## La₄RuPt₂ (Pbam, no. 55)
r²SCAN results
field gradient Vzz (Ru): -5.43 ×10²¹ V/m²
field gradient's asymmetry (Ru): 0.69
quadrupole coupling size (Ru): 60.4 MHz
highest NQR line (Ru): 16.8 MHz

## Rb₂KRhH₆ (Fm3̄m, no. 225)
r²SCAN results
field gradient Vzz (Rb): 0.00 ×10²¹ V/m²
field gradient Vzz (K): 0.00 ×10²¹ V/m²
field gradient Vzz (Rh): 0.00 ×10²¹ V/m²
field gradient Vzz (H): 1.14 ×10²¹ V/m²
field gradient's asymmetry (H): 0.00
quadrupole coupling size (H): 0.079 MHz

## NbFe₂B (Cmcm, no. 63)
r²SCAN results
field gradient Vzz (Nb): 3.98 ×10²¹ V/m²
field gradient's asymmetry (Nb): 0.55
quadrupole coupling size (Nb): 30.8 MHz
highest NQR line (Nb): 5.00 MHz
field gradient Vzz (Fe): 1.80 ×10²¹ V/m²
field gradient's asymmetry (Fe): 0.88

## MgAlH₅ (C222₁, no. 20)
r²SCAN results
field gradient Vzz (Mg): -0.81 ×10²¹ V/m²
field gradient's asymmetry (Mg): 0.71
quadrupole coupling size (Mg): 3.91 MHz
highest NQR line (Mg): 1.08 MHz
field gradient Vzz (Al): -2.52 ×10²¹ V/m²
field gradient's asymmetry (Al): 0.11

## mattagamite (CoTe₂)
r²SCAN results
field gradient Vzz (Co): -1.85 ×10²¹ V/m²
field gradient's asymmetry (Co): 0.97
quadrupole coupling size (Co): 18.7 MHz
highest NQR line (Co): 3.61 MHz
field gradient Vzz (Te): 36.1 ×10²¹ V/m²
field gradient's asymmetry (Te): 0.43

## Bi₂CuHfS₅ (Cmc2₁, no. 36)
r2SCAN+rVV10 results
field gradient Vzz (Cu): 4.48 ×10²¹ V/m²
field gradient's asymmetry (Cu): 0.24
quadrupole coupling size (Cu): 23.8 MHz
highest NQR line (Cu): 12.0 MHz
field gradient Vzz (Hf): -4.22 ×10²¹ V/m²
field gradient's asymmetry (Hf): 0.89

## ScHf₅Zr₂ (Fmm2, no. 42)
r²SCAN results
field gradient Vzz (Sc): 2.25 ×10²¹ V/m²
field gradient's asymmetry (Sc): 0.02
quadrupole coupling size (Sc): 11.9 MHz
highest NQR line (Sc): 2.56 MHz
field gradient Vzz (Zr): 5.51 ×10²¹ V/m²
field gradient's asymmetry (Zr): 0.02

## LaAg(SO4)2 (P-1)
r²SCAN results
field gradient Vzz (Ag): 3.78 ×10²¹ V/m²
field gradient's asymmetry (Ag): 0.41
field gradient Vzz (La): -3.15 ×10²¹ V/m²
field gradient's asymmetry (La): 0.42
quadrupole coupling size (La): 15.7 MHz
highest NQR line (La): 3.30 MHz

## SrRu2Ge2 (Fddd)
r²SCAN results
field gradient Vzz (Sr): 6.31 ×10²¹ V/m²
field gradient's asymmetry (Sr): 0.62
quadrupole coupling size (Sr): 46.5 MHz
highest NQR line (Sr): 7.51 MHz
field gradient Vzz (Ru): 7.20 ×10²¹ V/m²
field gradient's asymmetry (Ru): 0.16

## Sc2NiAl4Si2 (I4/mmm)
r²SCAN results
field gradient Vzz (Si): -0.08 ×10²¹ V/m²
field gradient's asymmetry (Si): 0.00

## Ag₄SeF₂ (Fdd2, no. 43)
r²SCAN results
field gradient Vzz (Se): -14.9 ×10²¹ V/m²
field gradient's asymmetry (Se): 0.89
field gradient Vzz (F): -0.87 ×10²¹ V/m²
field gradient's asymmetry (F): 0.84

## Ta₅AlB₂ (I4/mcm, no. 140)
r²SCAN results
field gradient Vzz (Al): 0.54 ×10²¹ V/m²
field gradient's asymmetry (Al): 0.00
quadrupole coupling size (Al): 1.93 MHz
highest NQR line (Al): 0.578 MHz
field gradient Vzz (B): 0.68 ×10²¹ V/m²
field gradient's asymmetry (B): 0.09

## SrAu₆Zn (P4/mmm, no. 123)
r²SCAN results
field gradient Vzz (Sr): 5.08 ×10²¹ V/m²
field gradient's asymmetry (Sr): 0.00
quadrupole coupling size (Sr): 37.5 MHz
highest NQR line (Sr): 6.24 MHz
field gradient Vzz (Zn): -2.52 ×10²¹ V/m²
field gradient's asymmetry (Zn): 0.00

## La₃Ru₂Ga₄ (C2/m, no. 12)
r²SCAN results
field gradient Vzz (Ru): -5.65 ×10²¹ V/m²
field gradient's asymmetry (Ru): 0.57
quadrupole coupling size (Ru): 62.8 MHz
highest NQR line (Ru): 17.8 MHz

## C7H5FN2S (P21/c)
r2SCAN+rVV10 results
field gradient Vzz (S): 17.7 ×10²¹ V/m²
field gradient's asymmetry (S): 0.98
quadrupole coupling size (S): 29.7 MHz
highest NQR line (S): 17.1 MHz
field gradient Vzz (F): 27.6 ×10²¹ V/m²
field gradient's asymmetry (F): 0.15

## Ti₂ReHg (P4/mmm, no. 123)
r²SCAN results
field gradient Vzz (Ti): 0.57 ×10²¹ V/m²
field gradient's asymmetry (Ti): 0.00
quadrupole coupling size (Ti): 3.38 MHz
highest NQR line (Ti): 0.724 MHz
field gradient Vzz (Re): 25.4 ×10²¹ V/m²
field gradient's asymmetry (Re): 0.00

## AgInSeS (I2₁2₁2₁, no. 24)
r2SCAN+rVV10 results
field gradient Vzz (Se): -15.7 ×10²¹ V/m²
field gradient's asymmetry (Se): 0.75
field gradient Vzz (S): -7.47 ×10²¹ V/m²
field gradient's asymmetry (S): 0.64
quadrupole coupling size (S): 12.5 MHz
highest NQR line (S): 6.68 MHz

## ZrTi2Si (Cmcm)
r²SCAN results
field gradient Vzz (Zr): -6.55 ×10²¹ V/m²
field gradient's asymmetry (Zr): 0.80
quadrupole coupling size (Zr): 27.9 MHz
highest NQR line (Zr): 7.61 MHz
field gradient Vzz (Ti): 1.72 ×10²¹ V/m²
field gradient's asymmetry (Ti): 0.36

## Ta₃V₂B₆ (Cmmm, no. 65)
r²SCAN results
field gradient Vzz (V): 1.06 ×10²¹ V/m²
field gradient's asymmetry (V): 0.98
quadrupole coupling size (V): 1.34 MHz
highest NQR line (V): 0.257 MHz

## Cu2CoCl4 (I-42m)
r2SCAN+U results
field gradient Vzz (Cu): -0.054 ×10²¹ V/m²
field gradient's asymmetry (Cu): 0.43
quadrupole coupling size (Cu): 0.286 MHz
highest NQR line (Cu): 0.147 MHz
field gradient Vzz (Co): 0.18 ×10²¹ V/m²
field gradient's asymmetry (Co): 0.07

## ordered Zr₃In₀.₇₅Al₀.₂₅ (P4/mmm, no. 123)
r²SCAN results
field gradient Vzz (Al): -0.29 ×10²¹ V/m²
field gradient's asymmetry (Al): 0.00
quadrupole coupling size (Al): 1.02 MHz
highest NQR line (Al): 0.305 MHz

## Sc3Te (Cmcm)
r²SCAN results
field gradient Vzz (Te): -9.51 ×10²¹ V/m²
field gradient's asymmetry (Te): 0.54

## YAgSi (Pnma, no. 62)
r²SCAN results
field gradient Vzz (Y): 2.71 ×10²¹ V/m²
field gradient's asymmetry (Y): 0.61
field gradient Vzz (Ag): -3.52 ×10²¹ V/m²
field gradient's asymmetry (Ag): 0.65
field gradient Vzz (Si): 3.60 ×10²¹ V/m²
field gradient's asymmetry (Si): 0.44

## ScTi₂Zn₆ (P6/mmm, no. 191)
r²SCAN results
field gradient Vzz (Sc): -3.08 ×10²¹ V/m²
field gradient's asymmetry (Sc): 0.00
quadrupole coupling size (Sc): 16.4 MHz
highest NQR line (Sc): 3.51 MHz
field gradient Vzz (Ti): -5.48 ×10²¹ V/m²
field gradient's asymmetry (Ti): 0.00

## CsTiBr₄ (C2/c, no. 15)
r2SCAN+U+rVV10 results
field gradient Vzz (Cs): -4.20 ×10²¹ V/m²
field gradient's asymmetry (Cs): 0.97
quadrupole coupling size (Cs): 0.348 MHz
highest NQR line (Cs): 0.067 MHz
field gradient Vzz (Ti): 3.15 ×10²¹ V/m²
field gradient's asymmetry (Ti): 0.24

## CaNi4Ge6 (I-42m)
r²SCAN results
field gradient Vzz (Ca): 3.38 ×10²¹ V/m²
field gradient's asymmetry (Ca): 0.00
quadrupole coupling size (Ca): 3.34 MHz
highest NQR line (Ca): 0.715 MHz
field gradient Vzz (Ni): -1.48 ×10²¹ V/m²
field gradient's asymmetry (Ni): 0.50

## BaTe₄Cl₆ (P1̄, no. 2)
r2SCAN+rVV10 results
field gradient Vzz (Ba): -12.7 ×10²¹ V/m²
field gradient's asymmetry (Ba): 0.87
quadrupole coupling size (Ba): 72.7 MHz
highest NQR line (Ba): 40.7 MHz

## Ti₅NbC₃ (C2/m, no. 12)
r²SCAN results
field gradient Vzz (Nb): 15.7 ×10²¹ V/m²
field gradient's asymmetry (Nb): 0.84
quadrupole coupling size (Nb): 121 MHz
highest NQR line (Nb): 19.0 MHz

## Ti6Zn2CN (Fm-3m)
r²SCAN results
field gradient Vzz (Ti): -10.7 ×10²¹ V/m²
field gradient's asymmetry (Ti): 0.00
quadrupole coupling size (Ti): 63.7 MHz
highest NQR line (Ti): 13.6 MHz
field gradient Vzz (Zn): 0.00 ×10²¹ V/m²
field gradient Vzz (C): 0.00 ×10²¹ V/m²

## ZrMo₂B₄ (Immm, no. 71)
r²SCAN results
field gradient Vzz (Zr): 1.25 ×10²¹ V/m²
field gradient's asymmetry (Zr): 0.57
quadrupole coupling size (Zr): 5.34 MHz
highest NQR line (Zr): 1.52 MHz
field gradient Vzz (Mo): 5.03 ×10²¹ V/m²
field gradient's asymmetry (Mo): 0.82

## TlSc(SeO4)2 (C2/m)
r²SCAN results
field gradient Vzz (Tl): -5.92 ×10²¹ V/m²
field gradient's asymmetry (Tl): 0.20
field gradient Vzz (Sc): -1.14 ×10²¹ V/m²
field gradient's asymmetry (Sc): 0.88
quadrupole coupling size (Sc): 6.04 MHz
highest NQR line (Sc): 1.19 MHz

## Rb2Ca(SeO3)2 (R-3m)
r²SCAN results
field gradient Vzz (Rb): -0.71 ×10²¹ V/m²
field gradient's asymmetry (Rb): 0.00
quadrupole coupling size (Rb): 2.28 MHz
highest NQR line (Rb): 1.14 MHz
field gradient Vzz (Ca): -1.27 ×10²¹ V/m²
field gradient's asymmetry (Ca): 0.00